DFT results

| Crystal | System | Functional | Remark | Result |
|---|---|---|---|---|
| oxygen-deficient antipolar Pbca Hf0.5Zr0.5O2 with cation fractions of 3.12% Al and 3.12% Sc compensated by vacancies at 1.56% of the oxygen positions | stress-free, one quasi-random Hf15Zr15AlScO63 cell | r²SCAN+rVV10 | - | effective coordination number of aluminum 4.9; mean bond distance of Al to its bonded neighbours 1.902 Å; effective coordination number of hafnium 6.8; mean bond distance of Hf to its bonded neighbours 2.133 Å; effective coordination number of zirconium 6.6; mean bond distance of Zr to its bonded neighbours 2.139 Å |
| β-Si3N4(0001) with 6.0 NH2 and 6.0 NH per nm² | etch step (*N)2(*NH)SiH + HF(g) → (*N)2SiHF···*NH2 (HF adding across the Si-N back bond (to *NH)), 1.50 nm² cell | rev-vdW-DF2//r²SCAN+rVV10 | not checked against measurements | energy change on adsorption of the intact reactant (negative if bound) -0.77 eV |